Computed values

rev-vdW-DF2 run on Rh(CH3C(O)CC(CH3)O)(acac) adsorbed on Al/Rh-terminated RhAl(110), acac: acetylacetonate finished: minimum bond length from adsorbed-species rhodium to surface aluminum = 2.40 Å, shortest bond from adsorbate Rh to surface Rh = 2.71 Å, minimum bond length from adsorbed-species oxygen to surface aluminum = 1.87 Å, minimum bond length from adsorbed-species oxygen to surface rhodium = 2.32 Å, minimum bond length from adsorbed-species carbon to surface rhodium = 2.13 Å, longest carbon-carbon bond length in the adsorbate = 1.51 Å